At the r²SCAN level, kesterite Li2CuPS4 shows a volume of 19 Å³/atom.